DFT results

| crystal | system | functional | remark | result |
|---|---|---|---|---|
| interstitial O near the SiO2/GaN interfaces on both polar faces | 0.2 Å into the GaN from interface 1, the Ga face, (0001), of GaN against SiO2, bonded to 4 Ga at charge +2, bonded to 3 Ga at charge -2 | DFT-HSE06 | one site in one model; not converged with the cell's size; its depth differs with its charge; this method missed its lab check | ε(0/-1) − E_VBM, GaN 2.22 eV; E_CBM(GaN) − ε(0/-1) 0.99 eV; ε(0/-1) − E_VBM, a-SiO2 3.26 eV; conduction band minimum of amorphous SiO2 minus the (0/-1) charge transition level 4.21 eV; ε(-1/-2) − E_VBM, GaN 2.66 eV; E_CBM(GaN) − ε(-1/-2) 0.55 eV |
| a Si dangling bond (backed by three N) near the interface of Si3N4 on GaN(1-100) | 4.5 Å into the amorphous Si3N4 from interface 1 | DFT-HSE06 | one site in one model; a metastable level; this method missed its lab check | ε(0/-1) − E_VBM, GaN 3.21 eV; E_CBM(GaN) − ε(0/-1) 0.00 eV; ε(0/-1) − E_VBM, a-Si3N4 2.45 eV; conduction band minimum of amorphous Si3N4 minus the (0/-1) charge transition level 2.00 eV |
| interstitial H near the interface of Al2SiO5 on GaN(0001) | 3.3 Å into the amorphous Al2SiO5 from interface 2, the N face, (000-1), of GaN against Al2SiO5, bonded to 1 O at charge +1, bonded to 2 Al at charge -1 | DFT-HSE06 | one site in one model; includes a wider rearrangement of the stack; not converged with the cell's size; this method missed its lab check | ε(+1/-1) − E_VBM, GaN 2.97 eV; E_CBM(GaN) − ε(+1/-1) 0.24 eV; ε(+1/-1) − E_VBM, a-Al2SiO5 3.87 eV; conduction band minimum of amorphous Al2SiO5 minus the (+1/-1) charge transition level 1.85 eV |